crystal  case  method  remark  mean bond length in cation layer 1 (counted from the polarization's positive face) [Å]  mean bond length in cation layer 2 (counted from the polarization's positive face) [Å]  mean bond length in cation layer 3 (counted from the polarization's positive face) [Å]  mean bond length in cation layer 4 (counted from the polarization's positive face) [Å]  mean bond length in cation layer 5 (counted from the polarization's positive face) [Å]  mean bond length in cation layer 6 (counted from the polarization's positive face) [Å]
freestanding (001)-oriented ZrO<sub>2</sub> thin film 6 cation layers thick, cut from the ferroelectric orthorhombic Pca2_1 phase  polar direction [001], H<sub>2</sub>O taken up on top and bottom (3 each per 27 Å² cell), faces identified by the polarization of the freshly cut slab  r²SCAN+rVV10  not checked against measurements; the film left that phase as it relaxed, and what it became depends on the search  2.139  2.129  2.128  2.128  2.130  2.135